When rhombohedral Cs2ZrTe3O12 in R-3m is calculated with r²SCAN, the mean electron mass is 0.50 m_e.
We ran r²SCAN on cubic YScRuPt in F-43m and found that its electrons per atom (filled shells, Pt 5d) is 8.9 and its band centre from the Fermi level (filled shells, Pt 5d) is -3.95 eV.
We ran r2SCAN+U on AgCrMo2O8 in P-3m1 and found that its mean spins with what they induce (Cr) is 3 μB.
When delafossite cuprous ferrite in R-3m is calculated with r2SCAN+U, the electron density of states mass is 2.7 m_e, the effective density of conduction states at 300 K is 1.1e+20 per cm³, the distance to the next conduction band of its spin is 0.07 eV, the hole mass is 3.6 m_e, the hole density of states mass is 12 m_e and the effective density of valence states at 300 K is 1e+21 per cm³.
When orthorhombic lanthanum hafnium oxynitride in I212121 is calculated with r²SCAN, the shear modulus is 99.7 GPa, the Young's modulus is 254 GPa, the Poisson ratio is 0.27, the density is 8.68 g/cm³, the hydrostatic bulk modulus is 184 GPa and the universal anisotropy index is 0.11.
We ran r²SCAN on orthorhombic CaPtAu3 in Cmcm and found that its colour CIELAB (L*) is 78, its colour CIELAB (a*) is 0.00, its colour CIELAB (b*) is 3 and its colour CIELAB (C*) is 3.
We ran r²SCAN on rhombohedral Li2AgGe in R-3m and found that its electrons per atom (filled shells, Ag 4d) is 9.8, its band centre from the Fermi level (filled shells, Ag 4d) is -5.22 eV, its electrons per atom (filled shells, Ge 4s) is 1.5, its band centre from the Fermi level (filled shells, Ge 4s) is -8.57 eV, its electrons per atom (filled shells, Ge 4p) is 3.7 and its band centre from the Fermi level (filled shells, Ge 4p) is -2.58 eV.
When monoclinic MnMo2Se4S2 in Cc is calculated with r2SCAN+rVV10, the elastic constant (C44) is 64.0 GPa, the elastic constant (C55) is 13.6 GPa, the elastic constant (C66) is 14.0 GPa, the elastic constant (C15) is 0.2 GPa, the elastic constant (C25) is -2.5 GPa and the elastic constant (C35) is -5.0 GPa.
We ran r²SCAN on monoclinic InCr3S5 in C2/m and found that its electron mass (along b) is 1.3 m_e, its electron mass (at 4° from a) is 4.4 m_e and its electron mass (at 4° from the normal to the ab plane) is 27 m_e.
We ran r²SCAN on orthorhombic Tm2Co3Ga9 in Cmcm and found that its resistivity times mean free path along worst axis is 39.7 ×10⁻¹⁶ Ω m².
When HgZn2In2Cl6 in P-1 is calculated with r2SCAN+rVV10, the electrons per atom (filled shells, Hg 5d) is 10, the band centre from the valence band top (filled shells, Hg 5d) is -5.59 eV, the electrons per atom (filled shells, Zn 3d) is 10, the band centre from the valence band top (filled shells, Zn 3d) is -7.14 eV, the electrons per atom (filled shells, In 5s) is 1.8 and the band centre from the valence band top (filled shells, In 5s) is -3.06 eV.
We ran r²SCAN on trigonal K3AcNb2O8 in P-3m1 and found that its nearest neighbours (Nb–O) is 1.79 Å, its nearest neighbours (K–O) is 2.46 Å and its nearest neighbours (Ac–O) is 2.47 Å.